First-principles data

When Ba2SrSn3O9 (space group Cmmm, No. 65) is calculated with PBEsol, the crystal density is 6.870 g/cc, the mean NN distance is 2.218 Å, the unit cell dimension a is 5.818 Å, the cell length b is 17.43 Å, the unit-cell edge length c is 4.110 Å and the mean bond length between the Sn site and its 6 nearest neighbours is 2.056 Å.
When CsRbNaScF6 (space group P42/mmc, No. 131) is calculated with PBEsol, the crystal density is 4.056 g/cc, the mean NN distance is 2.261 Å, the unit cell dimension a is 6.145 Å and the unit-cell edge length c is 8.679 Å.
We ran PBE+D3(BJ) on Hf2Se3Te (space group Cm, No. 8) (ordered variant in Cm) and found that its crystal density is 7.843 g/cc and its mean NN distance is 2.697 Å.
In experiments on AlCu (η, C2/m), the density is 5.31 g/cm³. We ran PBEsol on AlCu (space group P-6m2, No. 187) and found that its crystal density is 5.633 g/cc, its mean NN distance is 2.574 Å, its unit cell dimension a is 2.762 Å, its unit-cell edge length c is 4.040 Å and its mean bond length between the Al site and its 12 nearest neighbours is 2.668 Å.
Experimentally, SrTiO3 (Pm-3m) has a density of 5.13 g/cm³ (synthetic). We ran PBEsol on SrTiO3 (strontium titanate) (space group Imma, No. 74) and found that its crystal density is 5.161 g/cc, its mean NN distance is 2.080 Å, its unit cell dimension a is 5.504 Å, its cell length b is 7.775 Å, its unit-cell edge length c is 5.518 Å and its mean bond length between the Ti site and its 6 nearest neighbours is 1.952 Å.
When LaPdGa3 (space group I-4m2, No. 119) is calculated with LDA, the crystal density is 8.098 g/cc, the mean NN distance is 2.641 Å, the unit cell dimension a is 4.229 Å, the unit-cell edge length c is 10.42 Å and the mean bond length between the Pd site and its 4 nearest neighbours is 2.521 Å.
We ran LDA on Ba2TaSnO6 (space group P4/mmm, No. 123) and found that its crystal density is 7.729 g/cc, its mean NN distance is 2.172 Å, its unit cell dimension a is 5.934 Å, its unit-cell edge length c is 4.090 Å and its mean bond length between the Ba site and its 12 nearest neighbours is 2.945 Å.
When AgCdC12 (space group P6/mmm, No. 191) is calculated with PBEsol, the crystal density is 3.010 g/cc, the mean NN distance is 1.716 Å, the unit cell dimension a is 4.255 Å and the mean bond length between the Ag site and its 12 nearest neighbours is 3.280 Å.
When Na2TaSbO6 (space group R-3) (at 9 GPa) is calculated with PBE, the crystal density is 6.459 g/cc, the mean NN distance is 2.036 Å and the mean bond length between the Na site and its 3 nearest neighbours is 2.293 Å.
We ran PBE on Ag3CuBr4 (space group R-3m) and found that its crystal density is 6.234 g/cc, its mean NN distance is 2.841 Å, its unit cell dimension a is 4.020 Å, its unit-cell edge length c is 40.35 Å and its mean bond length between the Br site and its 6 nearest neighbours is 2.868 Å.
When Pb2ZrHfO6 (space group P4mm) is calculated with PBEsol, the crystal density is 9.113 g/cc, the mean NN distance is 2.130 Å, the unit cell dimension a is 5.811 Å, the unit-cell edge length c is 4.210 Å and the mean bond length between the Hf site and its 5 nearest neighbours is 2.047 Å.
We ran PBE+D3(BJ) on ZrPtSe4 (space group P-3m1, No. 164) and found that its crystal density is 7.519 g/cc, its mean NN distance is 2.601 Å, its unit cell dimension a is 3.741 Å, its unit-cell edge length c is 21.95 Å and its mean bond length between the Zr site and its 6 nearest neighbours is 2.689 Å.
When CuPt-ordered AlGaAs2 (space group R3m, No. 160) is calculated with PBEsol, the crystal density is 4.449 g/cc, the mean NN distance is 2.461 Å, the unit cell dimension a is 4.023 Å, the unit-cell edge length c is 19.70 Å and the shortest distance between gallium and a neighbouring atom is 2.466 Å.
When SnSi9 (space group I-4m2) is calculated with PBE, the crystal density is 2.832 g/cc, the mean NN distance is 2.401 Å, the unit cell dimension a is 3.943 Å, the unit-cell edge length c is 28.02 Å and the mean bond length between the Sn site and its 4 nearest neighbours is 2.559 Å.
We ran PBEsol on CHf3O8 (space group R3m, No. 160) and found that its crystal density is 4.037 g/cc, its mean NN distance is 1.688 Å, its unit cell dimension a is 5.676 Å, its unit-cell edge length c is 29.88 Å and its mean bond length between the Hf site and its 4 nearest neighbours is 1.928 Å.
We ran PBE on Zr2VPd3Si3 (space group Amm2) and found that its crystal density is 7.415 g/cc, its mean NN distance is 2.531 Å, its unit cell dimension a is 3.898 Å, its cell length b is 11.06 Å, its unit-cell edge length c is 6.614 Å and its mean bond length between the Pd site and its 12 nearest neighbours is 2.819 Å.
As measured, Co2TlS2 (I4/mmm) has a = 3.741, c = 12.956 Å. We ran PBEsol on Co2TlS2 (space group I4/mmm) and found that its crystal density is 7.603 g/cc, its mean NN distance is 2.392 Å, its unit cell dimension a is 3.653 Å, its unit-cell edge length c is 12.64 Å and its mean bond length between the Co site and its 4 nearest neighbours is 2.177 Å.
We ran PBEsol on Hf3SnO8 (space group P-4m2, No. 115) and found that its crystal density is 9.767 g/cc, its mean NN distance is 2.051 Å, its unit cell dimension a is 3.566 Å, its unit-cell edge length c is 10.46 Å and its mean bond length between the Sn site and its 4 nearest neighbours is 2.058 Å.
Experimentally, V2N (P-31m) has a density of 5.99 g/cm³. We ran PBEsol on V2N (divanadium nitride) (space group I41/amd, No. 141) and found that its crystal density is 6.155 g/cc, its mean NN distance is 1.929 Å, its unit cell dimension a is 3.967 Å, its unit-cell edge length c is 7.948 Å and its mean bond length between the V site and its 3 nearest neighbours is 1.966 Å.
We ran PBE+D3(BJ) on WS3 (space group P4/ncc) and found that its crystal density is 4.965 g/cc, its mean NN distance is 2.198 Å, its unit cell dimension a is 5.819 Å, its unit-cell edge length c is 11.06 Å and its shortest distance between tungsten and a neighbouring atom is 2.119 Å.
When CSi3O8 (space group Fmm2, No. 42) is calculated with r2SCAN, the crystal density is 2.015 g/cc, the mean NN distance is 1.502 Å, the unit cell dimension a is 5.020 Å, the cell length b is 12.39 Å, the unit-cell edge length c is 11.89 Å and the mean bond length between the C site and its 4 nearest neighbours is 1.374 Å.
We ran PBE on CaMnS2 (space group I41/amd, No. 141) and found that its crystal density is 3.285 g/cc, its mean NN distance is 2.672 Å, its unit cell dimension a is 7.680 Å, its unit-cell edge length c is 10.91 Å and its mean bond length between the S site and its 6 nearest neighbours is 2.722 Å.
When Ge3S2Se (space group P-3m1, No. 164) is calculated with PBEsol, the crystal density is 5.039 g/cc, the mean NN distance is 2.694 Å, the unit cell dimension a is 3.830 Å, the unit-cell edge length c is 9.362 Å and the mean bond length between the Ge site and its 6 nearest neighbours is 2.707 Å.
We ran LDA on Sr2ZrTiO6 (space group P4mm, No. 99) and found that its crystal density is 5.350 g/cc, its mean NN distance is 2.084 Å, its unit cell dimension a is 3.967 Å, its unit-cell edge length c is 8.095 Å and its mean bond length between the Sr site and its 4 nearest neighbours is 2.612 Å.